| Formula | Space group | Case | Theory | Result |
|---|---|---|---|---|
| ZrTi3N4 | C2/m | +0.75% uniaxial strain along [001] | WC | average DOS within approximately ±0.2 eV of the Fermi level 0.404 states/eV per atom; ΔE vs. the undeformed cell 0.672 meV/atom; uniaxial tensile stress (negative in compression) 2.885 GPa |
| η2-AlCu | C2/m | (100)-plane biaxial strain: -2.4% | PBE | average DOS within approximately ±0.2 eV of the Fermi level 0.214 states/eV per atom; ΔE vs. the undeformed cell 12.97 meV/atom; direction-averaged in-plane stress σ<sub>ip</sub> (positive for tension) -5.997 GPa |